Calculated properties

O vacancy with added H and F near the interface of nitrided SiO2 on the polar faces of 4H-SiC, 0.9 Å from interface 1 on the nitrided amorphous SiO2 side, Si face (0001) of 4H-SiC | HISS (remark: one site in one model; the same calculation in HSE06 missed its lab check) | position of the +2/0 charge transition level relative to the valence-band maximum of 4H-SiC 0.94 eV